First-principles data

InGaZnO4 (amorphous, quench rate = 3 K/ps), O atom (neighbours Ga at 1.87 Å (which has 4 O), Ga at 1.95 Å (5 O), In at 2.14 Å (5 O); 2.82 Å from the defect) at an O vacancy (charge +1; the missing O was bonded to 2 In and 1 Zn; nearest metals In at 2.0 Å, In at 2.1 Å, Zn at 2.1 Å, Ga at 2.9 Å and Zn at 3.4 Å) | LAK on r2SCAN geometries (remark: not checked against measurements; a learned potential made the glass; this form is never the stable one in HSE06) | isotropic ¹⁷O hyperfine coupling: -87.0 MHz | principal ¹⁷O hyperfine value (smallest in size): -73.0 MHz | principal ¹⁷O hyperfine value (middle in size): -74.0 MHz | principal ¹⁷O hyperfine value (largest in size): -115 MHz